Calculated properties

## SrHOBr (C2/m)
r²SCAN results
Voigt–Reuss–Hill shear modulus: 10.71 GPa
VRH-averaged elastic modulus E: 28.57 GPa
Poisson's ratio (Hill): 0.333
longitudinal sound velocity v_l (polycrystalline): 3.409 km s⁻¹
aggregate shear-wave velocity V_S: 1.704 km s⁻¹